compound	system	functional	σn at ε = 0% [GPa]	σn at ε = 3% [GPa]	σn at ε = 6% [GPa]	σn at ε = 9% [GPa]	σn at ε = 12% [GPa]	σn at ε = 15% [GPa]
substitutionally Au-doped Σ5 (210)[001] symmetric tilt GB in fcc Cu	1 Au/(0.14 nm² GB), tension ⊥ GB, T = 0 K, fixed lateral cell, 30-site bicrystal, min. width 3.6 Å, GB–GB distance 12 Å, ε vs. clean bicrystal length, tension > 0	DFT (PBEsol)	-5.0	1.5	6.8	11.1	14.5	17.3